First-principles data

At the HSE06 level, a sheet of ordered Cd₀.₅Mg₀.₂₅Zn₀.₂₅Cl₂ shows an electron affinity of 3.33 eV. At the PW91 level, a (010) film of PbCO₃ (thickness ≈ 8 Å) shows an electron affinity of 3.09 eV. According to HSE06@PBE, Ta₂O₅(010) [Cmmm] (d_slab = 19.7 Å) has an electron affinity of 3.96 eV. When Ta2O5 (phase not stated) is measured, the electron affinity is 3.3 eV. At the r²SCAN+rVV10 level, a sheet of Mg₄H₂O₅ [P3̄m1] (2 layers thick) shows an electron affinity of 0.59 eV. At the r2SCAN level, the (11-20) surface of HgZnSSe [R3m] (4.1 Å film) shows an electron affinity of 3.84 eV. According to r2SCAN, ordered AlP₀.₅As₀.₅(112̄0) [R3m] (d_slab = 3.9 Å) has an electron affinity of 3.69 eV. According to PBE+D3(BJ), a sheet of ordered In₀.₅Ga₀.₅S₀.₅Se₀.₅ [R3m] (3 layers thick) (remark: doubtful) has an electron affinity of 4.79 eV. According to r2SCAN, Ge(111) (film thickness: 16.6 Å, termination: H) has an electron affinity of 4.11 eV. According to HSE06, a sheet of alpha-SnS [Pnma] (1 layer) has an electron affinity of 2.88 eV. As measured, SnS (Pnma) has an electron affinity of 3.65 eV (single crystal, 300 K, XPS and IPES). At the PBEsol level, ordered Sn₀.₅Si₀.₅O₂(100) [Pmn2₁] (d_slab = 4.4 Å) shows an electron affinity of 6.82 eV. At the LDA level, a sheet of ordered W₀.₅Mo₀.₅S₂ [Cm] (layer count 1) shows an electron affinity of 4.25 eV. According to r2SCAN, ordered Sc₀.₅In₀.₅N(112̄0) [P3m1] (d_slab = 8.9 Å) has an electron affinity of 3.16 eV. According to r2SCAN, the (100) surface of HfSi4C5 [I-4] (14.1 Å film) has an electron affinity of 5.07 eV. According to LDA, a sheet of Al2SeS [R3m] (1 layer) has an electron affinity of 4.25 eV. According to PBEsol, Pb₂SnSe₃(100) [Immm] (d_slab = 4.3 Å) has an electron affinity of 3.39 eV. According to PBE0+D3(BJ), the (010) surface of Na3Ag2Cl5 [Immm] (5.5 Å film) has an electron affinity of 2.08 eV. According to PBE, zincblende Si₀.₅Ge₀.₅(110) [F4̄3m] (film thickness: 3.9 Å, termination: H) has an electron affinity of 2.83 eV. According to LDA, MgO(001) (d_slab = 6.2 Å) has an electron affinity of 1.89 eV. Experiment gives MgO (Fm-3m) an electron affinity of 0.85 eV. According to PBEsol, Sb₂POCl(100) [P4/nmm] (d_slab = 3.9 Å) has an electron affinity of 4.22 eV. At the PBE+D3(BJ) level, a sheet of Sb₂S₃ [R3̄m] (2 layers thick) shows an electron affinity of 5.11 eV. According to HSE06, GaAlInP₃(112̄0) [P3m1] (d_slab = 7.9 Å) has an electron affinity of 3.88 eV. At the LDA level, Si(110) (film thickness: 11.5 Å, termination: H) shows an electron affinity of 3.93 eV. At the optB88-vdW level, a (001) film of GeO2 (about 9 Å thick, with S for the outermost O) shows an electron affinity of 5.59 eV. At the r2SCAN level, ordered In₀.₆Ga₀.₄P₀.₄As₀.₆(112̄0) [R3m] (d_slab = 4.1 Å) shows an electron affinity of 3.57 eV.